First-principles data

[PBEsol+DMFT] HfNbO6Pb2 in I4mm, No. 107: highest long-lived on-site d-electron moment in the paramagnetic (PM) phase = 0.562 μ_B, highest instantaneous on-site magnetic moment of the d electrons = 1.475 μ_B, quasi-particle mass in units of the bare band mass = 1.702
[PBEsol+DMFT] Co3IrNi4 in P4/mmm, No. 123: highest long-lived on-site d-electron moment in the paramagnetic (PM) phase = 1.280 μ_B, highest instantaneous on-site magnetic moment of the d electrons = 1.762 μ_B, quasi-particle mass in units of the bare band mass = 2.838